Simulation summary

InGaZnO₄ quenched into the amorphous state at 270 K ps⁻¹, O atom (bonded to 1 Ga and 3 Zn; 3.86 Å from the defect) at an O vacancy holding one H (charge +1; as H on metal; the missing O was bonded to 2 In and 2 Ga; nearest metals Ga at 1.8 Å, In at 2.1 Å, Ga at 2.3 Å, In at 2.5 Å and In at 3.6 Å) | LAK on r²SCAN geometries (remark: such values missed their lab check; a learned potential made the glass) | oxygen-17 quadrupolar coupling C_Q 2.53 MHz
OH-terminated amorphous SiO₂ (4.1 OH nm⁻²), reaction OH* + Hacac → acac* + H2O (Hacac = acetylacetone (enol)), 1.45 nm² surface unit cell | HSE06-D3(BJ)//r²SCAN+rVV10 (remark: r2SCAN+rVV10 missed its lab check on barriers; a higher saddle may lie on the way; one patch of a glass that a learned potential made; the slab has a lower form) | activation barrier relative to the adsorbed state 1.45 eV | TS energy relative to separated reactants 0.27 eV